Calculated properties

rhombohedral Bi₃SbTe₆ (R3̄m, rhombohedral), molybdenum interstitial, an ordered alloy / r2SCAN+rVV10 with HSE06 band edges (remark: a lower state may be missing; this method missed its lab check) / maximum stable charge state 3 e / lowest stable defect charge state 0.00 e
amorphous phase of In-Ga-Zn-O with 3:1:1 cation stoichiometry, Ga atom (bonded to 4 O at 1.81 to 1.91 Å), defect-free, quenched sample 5 / DFT-r2SCAN (remark: such values missed their lab check; a learned potential made the glass) / ⁷¹Ga quadrupolar coupling constant C_Q 19.0 MHz / asymmetry η_Q of the quadrupole coupling tensor 0.33
reaction AlI3* → AlI2* + I* on Al-terminated θ-CuAl2(001) precovered with 2.2 acac per nm², 1.83 nm² cell, acac: acetylacetonate / rev-vdW-DF2 (remark: this method missed its lab check on clean surfaces' barriers; the layer has a lower arrangement that the search missed; the surface itself rearranges; the layer rearranges into a higher form than its reference, and a lower one may exist) / energy of the activated complex relative to the reactant in the gas phase -1.17 eV
antiparallel bilayer of GaSe-type AlS in AbbA BaaB stacking, sites lettered from the bottom, anions in capitals / rev-vdW-DF2 with spin-orbit coupling (remark: not checked against measurements) / VB maximum position w.r.t. the vacuum above the slab (at 0.27 of the Γ→K segment) -6.213 eV / layer 1 contribution to the VBM (layers counted from the bottom) 50 % / layer 2 contribution to the VBM (layers counted from the bottom) 50 % / CBM energy at the M point referenced to the top-surface vacuum level -4.420 eV / contribution of layer 1 from the bottom to the conduction band minimum 50 % / contribution of layer 2 from the bottom to the conduction band minimum 50 %